{"compound": "amorphous Al2O3 with 7.2 OH per nm²", "system": "BCl3 adsorbed, 1.11 nm² cell", "method": "transition-state theory on HSE06-D3(BJ)//r2SCAN+rVV10", "remark": "not checked against measurements; includes a surface proton's move; one patch of a glass that a learned potential made; the slab has a lower form", "activation energy of non-dissociative desorption at 250 °C (Arrhenius) [eV]": 1.81, "log10 of the first-order rate constant for molecular desorption in s⁻¹ at 150 °C": -4.4, "log10 of the first-order rate constant for molecular desorption in s⁻¹ at 250 °C": -0.2, "log10 of the first-order rate constant for molecular desorption in s⁻¹ at 350 °C": 2.6, "log10 of the first-order rate constant for molecular desorption in s⁻¹ at 450 °C": 4.5}
{"compound": "clean (100) surface of Si0.5Ge0.5 with p(2×2) ordering of buckled dimers", "system": "BCl3 adsorbed, lateral cell area: 1.22 nm²", "method": "transition-state theory on rev-vdW-DF2//r2SCAN+rVV10", "remark": "not checked against measurements; one random arrangement of the alloy", "activation energy of non-dissociative desorption at 250 °C (Arrhenius) [eV]": 0.28, "log10 of the first-order rate constant for molecular desorption in s⁻¹ at 150 °C": 12.0, "log10 of the first-order rate constant for molecular desorption in s⁻¹ at 250 °C": 12.7, "log10 of the first-order rate constant for molecular desorption in s⁻¹ at 350 °C": 13.1}
{"compound": "clean Ru(0001) surface", "system": "tetrakis(dimethylamido)hafnium adsorbed on a full inhibitor layer of methanesulfonic acid (bound by MeSO3H → CH3SO3* + ½ H2; 5.7 per nm²), less one molecule per cell,, lateral cell area: 1.57 nm²", "method": "transition-state theory on optB88-vdW//r2SCAN+rVV10", "remark": "not checked against measurements; the inhibitors move aside, over an unknown barrier; with estimated vibrations", "activation energy of non-dissociative desorption at 250 °C (Arrhenius) [eV]": 1.65, "log10 of the first-order rate constant for molecular desorption in s⁻¹ at 150 °C": 3.9, "log10 of the first-order rate constant for molecular desorption in s⁻¹ at 250 °C": 7.7, "log10 of the first-order rate constant for molecular desorption in s⁻¹ at 350 °C": 10.2}
{"compound": "amorphous Ta2O5 film surface with an areal OH density of 4.7/nm²", "system": "dimethylbis(methylcyclopentadienyl)hafnium adsorbed, lateral cell area: 1.27 nm²", "method": "transition-state theory on optB88-vdW//r2SCAN+rVV10", "remark": "not checked against measurements; one patch of a glass that a learned potential made; the slab has a lower form", "activation energy of non-dissociative desorption at 250 °C (Arrhenius) [eV]": 1.46, "log10 of the first-order rate constant for molecular desorption in s⁻¹ at 150 °C": 1.0, "log10 of the first-order rate constant for molecular desorption in s⁻¹ at 250 °C": 4.3, "log10 of the first-order rate constant for molecular desorption in s⁻¹ at 350 °C": 6.6, "log10 of the first-order rate constant for molecular desorption in s⁻¹ at 450 °C": 8.2}